At the r2SCAN level, VPO₅ in C2/c shows a bulk modulus B0 of 135 GPa.
According to r2SCAN+rVV10, Sb₂B₃N₃TeI in P321 has a bulk modulus B0 of 51 GPa.
At the r2SCAN level, Cd₃Cr₉TeS₁₅ in Pm shows a bulk modulus B0 of 85 GPa.
At the r2SCAN level, Mn₇Al₁₉ in P-3m1 shows a bulk modulus B0 of 98 GPa.
According to r2SCAN, KScO2 in R-3m has a bulk modulus B0 of 109 GPa.
According to r2SCAN, Ta₂Ni₈Cu₂Zn₅Al₃ in R3m has a bulk modulus B0 of 172 GPa.
According to r2SCAN, WMn₂B₂ in Amm2 has a bulk modulus B0 of 226 GPa.
According to r2SCAN, Zn₆Fe₁₀S₂₁ in P1 has a bulk modulus B0 of 42 GPa.